Computed values

With PBEsol, we obtain for In₃GaSb₄ in R3m, #160 a formation energy per atom of -0.07 eV/atom.
With PET-OMat-S (machine-learned potential), we obtain for Fe₂PtNi₉ in Cmmm, #65 a formation energy per atom of -0.07 eV/atom.
With PET-OMAD-S (machine-learned potential), we obtain for SiAl2 in P-3m1 a formation energy per atom of 0.12 eV/atom.
With PBE, we obtain for Pt₇NiGe₂Si₆ in Pm, #6 (remark: doubtful: it includes the strain energy of another functional's geometry) a formation energy per atom of -0.55 eV/atom.
Calculations on Pt₃Se₂Te₄ in Cm, #8 with MACE-MPA-0 (machine-learned potential) (remark: doubtful: it includes the strain energy of another functional's geometry) yield a formation energy per atom of -0.40 eV/atom.
Calculations on WAl₂B₂ in Imm2, #44 with PBE (remark: doubtful: it includes the strain energy of another functional's geometry) yield a formation energy per atom of 0.12 eV/atom.
Calculations on rock-salt tin arsenide with PBE yield a formation energy per atom of -0.06 eV/atom.
With PET-MAD-S 1.6 (machine-learned potential), we obtain for Sn₄Ge₄SeTe₇ in Cm, #8 a formation energy per atom of -0.16 eV/atom.
Calculations on TaSbO₅ in I4mm, #107 with PW91 (remark: doubtful: it includes the strain energy of another functional's geometry) yield a formation energy per atom of -1.92 eV/atom.
With PET-OMat-S (machine-learned potential), we obtain for CsRbHfI₆ in F4̄3m, #216 a formation energy per atom of -1.37 eV/atom.
With LDA, we obtain for lead titanate in Amm2, #38 (remark: doubtful: it includes the strain energy of another functional's geometry) a formation energy per atom of -2.58 eV/atom. Measurements on PbTiO3 (macedonite, P4mm) find a formation enthalpy of -2.4847 eV/atom (298.15 K).
With PET-MAD-S 1.6 (machine-learned potential), we obtain for LiKBr₂ in P4/mmm, #123 a formation energy per atom of -1.75 eV/atom.
With r2SCAN+rVV10, we obtain for NbCo2Ni in P4/mmm a formation energy per atom of -0.09 eV/atom.
Calculations on TiRh₂Al in P4/mmm, #123 with MACE-MPA-0 (machine-learned potential) yield a formation energy per atom of -0.94 eV/atom.
Calculations on FeCoNi6 in P4/mmm with PBEsol yield a formation energy per atom of -0.02 eV/atom.
With PBEsol, we obtain for Cd₄Zn₂S₃Se₃ in P3m1, #156 a formation energy per atom of -0.62 eV/atom.